DFT results

w-AlN, La-on-Al substitution, neutral defects at 1e20 cm⁻³
functional: PBEsol (partly with r²SCAN force constants) + T-matrix and Boltzmann transport
remark: the same calculation in r2SCAN missed its lab check; from a small supercell, whose images affect the defect strongly
mean phonon-defect scattering rate from the mass change alone (2 THz): 3.7 ns⁻¹
mean phonon-defect scattering rate from the mass change alone (3 THz): 45 ns⁻¹
mean phonon-defect scattering rate from the mass change alone (4 THz): 380 ns⁻¹
mean phonon-defect scattering rate from the mass change alone (6 THz): 91 ns⁻¹
mean phonon-defect scattering rate from the mass change alone (8 THz): 65 ns⁻¹
mean phonon-defect scattering rate from the mass change alone (12 THz): 68 ns⁻¹

tungsten cluster (n = 6) on a bare TaN(100) substrate in the distorted cubic phase, minimum-energy piled-up or vertical arrangement
functional: DFT (PBEsol)
remark: a soft, vacancy-free slab, unlike the real crystal
shortest W-W distance within the cluster: 2.33 Å
shortest distance to a surface N atom: 2.05 Å
net Bader charge on the cluster: 0.39 e
net Hirshfeld spin moment on the cluster: 0.0 μB
adhesion energy against the free cluster frozen in this shape (positive if bound): 14.03 eV